Simulation summary

Crystal	System	Functional	Remark	Result
splitting of Al(CH3)2Cl* into Al(CH3)Cl* and CH3* on the aluminum-terminated (110) face of Al3Ti already carrying 15.0 adsorbed fluorine atoms per square nanometer	slab area 1.4 × 10⁻¹⁴ cm² per cell	r²SCAN+rVV10//rev-vdW-DF2	the same calculation in rev-vdW-DF2 missed its lab check on clean surfaces' barriers; the surface itself rearranges; the layer rearranges into a higher form than its reference, and a lower one may exist; the layer has a lower arrangement that the search missed; the barrier may be too high, as the path starts above the reactants' lowest state; may include a further rebuilding of the surface	activation energy (E_a) relative to the adsorbed reactant state 1.42 eV
gas-phase dissociative electron attachment e⁻ + IrCp(CO)(NCMe) → IrCp(NCMe)⁻ + CO	NCMe: acetonitrile	B2GP-PLYP-D3(BJ)//ωB97X-D3(BJ)	not checked against measurements	0 K thermochemical threshold energy 1.30 eV